Simulation summary

compound  symmetry  case  functional  E_surf [J m⁻²]
C4Mo3Re2(01-12) surface  R3m, no. 160  -  r2SCAN  3.39
MoO  P42/mmc  (112) surface  r2SCAN+U  1.44
Mg2N2Sr(21-30) surface  P6_3/mmc, no. 194  -  r2SCAN  1.21
Be2Te3Zn(11-20) surface  P6_3mc, no. 186  -  r2SCAN  0.33
SrI2·6H2O(01-11) surface  P321, no. 150  -  r2SCAN+rVV10  0.21
Ac2O3(100) surface  Pnma, no. 62  -  r2SCAN  0.69
C2MoTc2(10-13) surface  P6_3/mmc, no. 194  -  r2SCAN  3.35
GeHoRu(201) surface  Pnma, no. 62  -  r2SCAN  1.56